Calculated properties

We ran hybrid DFT (HSE06) on Cs2Se (I4/mmm) and found that its computed band-gap energy is 1.6 eV.

We ran hybrid DFT (HSE06) on Ag2SnTe2Se (Cm) and found that its computed band-gap energy is 0.2 eV.